At the r2SCAN+rVV10 level, CaPO3F·2H2O (P-1) shows an rms displacement of P along the a axis at 298 K of 0.089 angstrom, a square root of the b-axis mean-square displacement of P at 298 K of 0.103 angstrom, a root mean square atomic displacement (P, ∥ c, 298 K) of 0.100 angstrom, an rms displacement of O along the a axis at 298 K of 0.121 angstrom, a square root of the b-axis mean-square displacement of O at 298 K of 0.136 angstrom and a root mean square atomic displacement (O, ∥ c, 298 K) of 0.128 angstrom.

At the r2SCAN+rVV10 level, Ba4BiAsO (I4mm) shows a root mean square atomic displacement (O, ∥ c, 298 K) of 0.127 angstrom and an rms thermal displacement of O atoms normal to the c axis at 298 K of 0.104 angstrom.

At the r2SCAN level, PdNd2BaO5 (P4/mbm) shows a root mean square atomic displacement (O, ∥ c, 298 K) of 0.089 angstrom and an rms thermal displacement of O atoms normal to the c axis at 298 K of 0.095 angstrom.

At the r2SCAN+U level, LaCoSeO6 (P312) shows a root mean square atomic displacement (O, ∥ c, 298 K) of 0.085 angstrom and an rms thermal displacement of O atoms normal to the c axis at 298 K of 0.079 angstrom.

According to r2SCAN, rutile-type rhodium dioxide has a root mean square atomic displacement (Rh, ∥ c, 298 K) of 0.043 angstrom, an rms thermal displacement of Rh atoms normal to the c axis at 298 K of 0.047 angstrom, a root mean square atomic displacement (O, ∥ c, 298 K) of 0.057 angstrom and an rms thermal displacement of O atoms normal to the c axis at 298 K of 0.071 angstrom.

According to r2SCAN+rVV10, VK2As2 (Ibam) has an rms displacement of K along the a axis at 298 K of 0.157 angstrom, a square root of the b-axis mean-square displacement of K at 298 K of 0.161 angstrom, a root mean square atomic displacement (K, ∥ c, 298 K) of 0.143 angstrom, an rms displacement of V along the a axis at 298 K of 0.116 angstrom, a square root of the b-axis mean-square displacement of V at 298 K of 0.115 angstrom and a root mean square atomic displacement (V, ∥ c, 298 K) of 0.095 angstrom.

According to r2SCAN, Gd7O12 (R-3) has a root mean square atomic displacement (Gd, ∥ c, 298 K) of 0.081 angstrom, an rms thermal displacement of Gd atoms normal to the c axis at 298 K of 0.089 angstrom, a root mean square atomic displacement (O, ∥ c, 298 K) of 0.091 angstrom and an rms thermal displacement of O atoms normal to the c axis at 298 K of 0.105 angstrom.

According to r2SCAN+rVV10, Ga2SbAs (I-42d) has a root mean square atomic displacement (Ga, ∥ c, 298 K) of 0.099 angstrom, an rms thermal displacement of Ga atoms normal to the c axis at 298 K of 0.100 angstrom, a root mean square atomic displacement (Sb, ∥ c, 298 K) of 0.093 angstrom, an rms thermal displacement of Sb atoms normal to the c axis at 298 K of 0.092 angstrom, a root mean square atomic displacement (As, ∥ c, 298 K) of 0.089 angstrom and an rms thermal displacement of As atoms normal to the c axis at 298 K of 0.091 angstrom.

At the r2SCAN level, Ru3TiO8 (Immm) shows an rms displacement of Ti along the a axis at 298 K of 0.081 angstrom, a square root of the b-axis mean-square displacement of Ti at 298 K of 0.080 angstrom, a root mean square atomic displacement (Ti, ∥ c, 298 K) of 0.064 angstrom, an rms displacement of Ru along the a axis at 298 K of 0.049 angstrom, a square root of the b-axis mean-square displacement of Ru at 298 K of 0.049 angstrom and a root mean square atomic displacement (Ru, ∥ c, 298 K) of 0.055 angstrom.

According to r2SCAN, ZrHfCa2N4 (P2/m) has an rms displacement of Zr along the a axis at 298 K of 0.059 angstrom, a square root of the b-axis mean-square displacement of Zr at 298 K of 0.058 angstrom, a root mean square atomic displacement (Zr, ∥ c, 298 K) of 0.059 angstrom, an rms displacement of N along the a axis at 298 K of 0.065 angstrom, a square root of the b-axis mean-square displacement of N at 298 K of 0.065 angstrom and a root mean square atomic displacement (N, ∥ c, 298 K) of 0.064 angstrom.

At the r2SCAN level, Mg3CaO4 (Cmmm) shows an rms displacement of Ca along the a axis at 298 K of 0.060 angstrom, a square root of the b-axis mean-square displacement of Ca at 298 K of 0.060 angstrom, a root mean square atomic displacement (Ca, ∥ c, 298 K) of 0.059 angstrom, an rms displacement of Mg along the a axis at 298 K of 0.070 angstrom, a square root of the b-axis mean-square displacement of Mg at 298 K of 0.070 angstrom and a root mean square atomic displacement (Mg, ∥ c, 298 K) of 0.071 angstrom.

At the r2SCAN level, CaGeO3 (calcium metagermanate) (C2/c) shows an rms displacement of O along the a axis at 298 K of 0.091 angstrom, a square root of the b-axis mean-square displacement of O at 298 K of 0.100 angstrom and a root mean square atomic displacement (O, ∥ c, 298 K) of 0.092 angstrom.

At the r2SCAN level, SnMnCa (P4/nmm) shows a root mean square atomic displacement (Ca, ∥ c, 298 K) of 0.107 angstrom, an rms thermal displacement of Ca atoms normal to the c axis at 298 K of 0.103 angstrom, a root mean square atomic displacement (Mn, ∥ c, 298 K) of 0.094 angstrom, an rms thermal displacement of Mn atoms normal to the c axis at 298 K of 0.105 angstrom, a root mean square atomic displacement (Sn, ∥ c, 298 K) of 0.101 angstrom and an rms thermal displacement of Sn atoms normal to the c axis at 298 K of 0.090 angstrom.

According to r2SCAN+U, MnBiCa2O6 (Cmc21) has an rms displacement of Ca along the a axis at 298 K of 0.093 angstrom, a square root of the b-axis mean-square displacement of Ca at 298 K of 0.110 angstrom, a root mean square atomic displacement (Ca, ∥ c, 298 K) of 0.087 angstrom, an rms displacement of Bi along the a axis at 298 K of 0.092 angstrom, a square root of the b-axis mean-square displacement of Bi at 298 K of 0.078 angstrom and a root mean square atomic displacement (Bi, ∥ c, 298 K) of 0.074 angstrom.

At the r2SCAN+rVV10 level, InMn2CuSe4 (I-42m) shows a root mean square atomic displacement (Cu, ∥ c, 298 K) of 0.148 angstrom, an rms thermal displacement of Cu atoms normal to the c axis at 298 K of 0.145 angstrom, a root mean square atomic displacement (Mn, ∥ c, 298 K) of 0.122 angstrom, an rms thermal displacement of Mn atoms normal to the c axis at 298 K of 0.131 angstrom, a root mean square atomic displacement (In, ∥ c, 298 K) of 0.121 angstrom and an rms thermal displacement of In atoms normal to the c axis at 298 K of 0.120 angstrom.

According to r2SCAN, YCuS2 (P3m1) has a root mean square atomic displacement (Y, ∥ c, 298 K) of 0.094 angstrom, an rms thermal displacement of Y atoms normal to the c axis at 298 K of 0.079 angstrom, a root mean square atomic displacement (Cu, ∥ c, 298 K) of 0.096 angstrom, an rms thermal displacement of Cu atoms normal to the c axis at 298 K of 0.130 angstrom, a root mean square atomic displacement (S, ∥ c, 298 K) of 0.082 angstrom and an rms thermal displacement of S atoms normal to the c axis at 298 K of 0.086 angstrom.

According to r2SCAN, α-quartz silicon dioxide (P3221) has a root mean square atomic displacement (Si, ∥ c, 298 K) of 0.072 angstrom, an rms thermal displacement of Si atoms normal to the c axis at 298 K of 0.076 angstrom, a root mean square atomic displacement (O, ∥ c, 298 K) of 0.103 angstrom and an rms thermal displacement of O atoms normal to the c axis at 298 K of 0.106 angstrom.

According to r2SCAN, SrBa2F8 (C2/m) has an rms displacement of Ba along the a axis at 298 K of 0.105 angstrom, a square root of the b-axis mean-square displacement of Ba at 298 K of 0.093 angstrom, a root mean square atomic displacement (Ba, ∥ c, 298 K) of 0.096 angstrom, an rms displacement of Sr along the a axis at 298 K of 0.092 angstrom, a square root of the b-axis mean-square displacement of Sr at 298 K of 0.114 angstrom and a root mean square atomic displacement (Sr, ∥ c, 298 K) of 0.097 angstrom.

According to r2SCAN, CaAsP (Pm) has an rms displacement of P along the a axis at 298 K of 0.099 angstrom, a square root of the b-axis mean-square displacement of P at 298 K of 0.086 angstrom and a root mean square atomic displacement (P, ∥ c, 298 K) of 0.110 angstrom.

At the r2SCAN level, Be2GeSiAs4 (I-4) shows a root mean square atomic displacement (Be, ∥ c, 298 K) of 0.093 angstrom, an rms thermal displacement of Be atoms normal to the c axis at 298 K of 0.092 angstrom, a root mean square atomic displacement (Ge, ∥ c, 298 K) of 0.079 angstrom, an rms thermal displacement of Ge atoms normal to the c axis at 298 K of 0.078 angstrom, a root mean square atomic displacement (Si, ∥ c, 298 K) of 0.079 angstrom and an rms thermal displacement of Si atoms normal to the c axis at 298 K of 0.078 angstrom.

According to r2SCAN+U, CrInTeO6 (P-31c) has a root mean square atomic displacement (O, ∥ c, 298 K) of 0.075 angstrom and an rms thermal displacement of O atoms normal to the c axis at 298 K of 0.069 angstrom.

According to r2SCAN, TaBaF7 (P21/m) has an rms displacement of Ba along the a axis at 298 K of 0.107 angstrom, a square root of the b-axis mean-square displacement of Ba at 298 K of 0.097 angstrom, a root mean square atomic displacement (Ba, ∥ c, 298 K) of 0.096 angstrom, an rms displacement of Ta along the a axis at 298 K of 0.090 angstrom, a square root of the b-axis mean-square displacement of Ta at 298 K of 0.088 angstrom and a root mean square atomic displacement (Ta, ∥ c, 298 K) of 0.094 angstrom.

At the r2SCAN+rVV10 level, RbCdCl3 (rubidium cadmium chloride) (Pnma) shows an rms displacement of Cl along the a axis at 298 K of 0.144 angstrom, a square root of the b-axis mean-square displacement of Cl at 298 K of 0.137 angstrom and a root mean square atomic displacement (Cl, ∥ c, 298 K) of 0.137 angstrom.

At the r2SCAN+rVV10 level, Ba4In2Te2Se5 (P4/mbm) shows a root mean square atomic displacement (Ba, ∥ c, 298 K) of 0.114 angstrom, an rms thermal displacement of Ba atoms normal to the c axis at 298 K of 0.115 angstrom, a root mean square atomic displacement (In, ∥ c, 298 K) of 0.095 angstrom, an rms thermal displacement of In atoms normal to the c axis at 298 K of 0.121 angstrom, a root mean square atomic displacement (Te, ∥ c, 298 K) of 0.117 angstrom and an rms thermal displacement of Te atoms normal to the c axis at 298 K of 0.123 angstrom.

At the r2SCAN level, Al10MgO16 (R3m) shows a root mean square atomic displacement (Mg, ∥ c, 298 K) of 0.069 angstrom, an rms thermal displacement of Mg atoms normal to the c axis at 298 K of 0.061 angstrom, a root mean square atomic displacement (Al, ∥ c, 298 K) of 0.060 angstrom, an rms thermal displacement of Al atoms normal to the c axis at 298 K of 0.056 angstrom, a root mean square atomic displacement (O, ∥ c, 298 K) of 0.064 angstrom and an rms thermal displacement of O atoms normal to the c axis at 298 K of 0.061 angstrom.

According to r2SCAN, MgAl2O4 (magnesium aluminum oxide) (P3m1) has a root mean square atomic displacement (Mg, ∥ c, 298 K) of 0.063 angstrom, an rms thermal displacement of Mg atoms normal to the c axis at 298 K of 0.064 angstrom, a root mean square atomic displacement (Al, ∥ c, 298 K) of 0.058 angstrom, an rms thermal displacement of Al atoms normal to the c axis at 298 K of 0.057 angstrom, a root mean square atomic displacement (O, ∥ c, 298 K) of 0.062 angstrom and an rms thermal displacement of O atoms normal to the c axis at 298 K of 0.062 angstrom.

According to r2SCAN+rVV10, SnCdSbAs (I212121) has an rms displacement of Sb along the a axis at 298 K of 0.120 angstrom, a square root of the b-axis mean-square displacement of Sb at 298 K of 0.125 angstrom, a root mean square atomic displacement (Sb, ∥ c, 298 K) of 0.119 angstrom, an rms displacement of As along the a axis at 298 K of 0.117 angstrom, a square root of the b-axis mean-square displacement of As at 298 K of 0.116 angstrom and a root mean square atomic displacement (As, ∥ c, 298 K) of 0.127 angstrom.

At the r2SCAN+rVV10 level, SrH4P2O6 (P-1) shows an rms displacement of P along the a axis at 298 K of 0.102 angstrom, a square root of the b-axis mean-square displacement of P at 298 K of 0.095 angstrom, a root mean square atomic displacement (P, ∥ c, 298 K) of 0.116 angstrom, an rms displacement of O along the a axis at 298 K of 0.121 angstrom, a square root of the b-axis mean-square displacement of O at 298 K of 0.119 angstrom and a root mean square atomic displacement (O, ∥ c, 298 K) of 0.156 angstrom.

According to r2SCAN, Ru2ThSi2 (I4/mmm) has a root mean square atomic displacement (Th, ∥ c, 298 K) of 0.074 angstrom, an rms thermal displacement of Th atoms normal to the c axis at 298 K of 0.070 angstrom, a root mean square atomic displacement (Ru, ∥ c, 298 K) of 0.068 angstrom, an rms thermal displacement of Ru atoms normal to the c axis at 298 K of 0.053 angstrom, a root mean square atomic displacement (Si, ∥ c, 298 K) of 0.070 angstrom and an rms thermal displacement of Si atoms normal to the c axis at 298 K of 0.064 angstrom.

At the r2SCAN level, CaAl2O4 (monocalcium aluminate) (P21/m) shows an rms displacement of Ca along the a axis at 298 K of 0.075 angstrom, a square root of the b-axis mean-square displacement of Ca at 298 K of 0.071 angstrom, a root mean square atomic displacement (Ca, ∥ c, 298 K) of 0.063 angstrom, an rms displacement of Al along the a axis at 298 K of 0.053 angstrom, a square root of the b-axis mean-square displacement of Al at 298 K of 0.058 angstrom and a root mean square atomic displacement (Al, ∥ c, 298 K) of 0.058 angstrom.

According to r2SCAN+U, VTaO4 (P21/c) has an rms displacement of O along the a axis at 298 K of 0.072 angstrom, a square root of the b-axis mean-square displacement of O at 298 K of 0.075 angstrom and a root mean square atomic displacement (O, ∥ c, 298 K) of 0.073 angstrom.

According to r2SCAN, HfVGe (I4/mmm) has a root mean square atomic displacement (Hf, ∥ c, 298 K) of 0.060 angstrom, an rms thermal displacement of Hf atoms normal to the c axis at 298 K of 0.061 angstrom, a root mean square atomic displacement (V, ∥ c, 298 K) of 0.056 angstrom, an rms thermal displacement of V atoms normal to the c axis at 298 K of 0.074 angstrom, a root mean square atomic displacement (Ge, ∥ c, 298 K) of 0.062 angstrom and an rms thermal displacement of Ge atoms normal to the c axis at 298 K of 0.062 angstrom.